Computed values

1. C<sub>28</sub>H<sub>32</sub>B<sub>2</sub>N<sub>8</sub>O<sub>2</sub>S<sub>4</sub>U (#2): r2SCAN+rVV10 average volume of nitrogen atoms by Bader partitioning 11.5 Å³, average volume of hydrogen atoms by Bader partitioning 6.6 Å³, average volume of uranium atoms by Bader partitioning 16.8 Å³, average volume of boron atoms by Bader partitioning 2.1 Å³, average volume of carbon atoms by Bader partitioning 10.7 Å³, average volume of oxygen atoms by Bader partitioning 18.1 Å³